DFT results

Within HSE06+D3(BJ), triclinic C4H8N10O8 (#2) (+0.8% biaxial strain in the (010) plane) is found to have a computed band gap of 3.71 eV.
Within r2SCAN+SOC, monoclinic Al2W2O7 (#12) is found to have a volume of 11.1 A^3/atom.
Within r²SCAN, TaAs2SbO10 (Fmm2) (at 8 GPa) is found to have a lattice parameter a of 6.938 Å, a unit-cell edge length b of 7.160 Å, a unit-cell edge length c of 12.13 Å, a mass per unit volume of 6.750 g cm⁻³, a nearest-neighbor distance averaged over all atoms of 1.806 Å and an average nearest-neighbor distance at the 6-coordinate Sb site of 1.940 Å.
HfNi6Sb (P4/mmm) was studied in PBEsol+DMFT, where its largest paramagnetic-state d-shell local moment at long times equals 0.065 Bohr magnetons, its maximum short-time (τ = 0) d-shell moment equals 1.019 Bohr magnetons and its m*/m_band equals 1.344.
Within LAK, monoclinic AgCrP2S6 (#13) (+2.4% uniaxial strain along [001]) (remark: not the ground state) is found to have a maximum local spin moment of 3.038 Bohr magnetons.
Within GGA-PBEsol, hexagonal Sc3CoGa3Ge2 (#189) is found to have a bulk modulus B_0 of 108 GPa.
monoclinic Pb3ZrHf2O9 (#8) was studied in HSE, where its computed band gap equals 4.12 eV.
Within GFN1-xTB (tight binding), tetragonal In3Al2P5 (#123) is found to have a lowest q = 0 optical phonon frequency ν_opt (minus sign if imaginary) of 18.31 1/cm.
triclinic MgIn7La4Pt2Li2 (#1) was studied in PET-OMAD-S (machine-learned potential), where its volume equals 23.2 A^3/atom.
PbSiGe2 (Pmm2) (-0.75% biaxial strain in the (001) plane) was studied in PET-OMat-S (machine-learned potential), where its E_strain equals 0.673 meV atom⁻¹ and its average in-plane normal stress (+ tensile, − compressive) equals -0.548 GPa.
monoclinic Zn4SiGe3O12 (#8) (+1% biaxial strain in the (010) plane) was studied in rigid-ion Morse (force field), where its E_strain equals 0.750 meV atom⁻¹ and its average in-plane normal stress (+ tensile, − compressive) equals 0.861 GPa.
Within MACE-MPA-0 (machine-learned potential), MnFePtPd (Imm2) is found to have a bulk modulus B_0 of 159 GPa.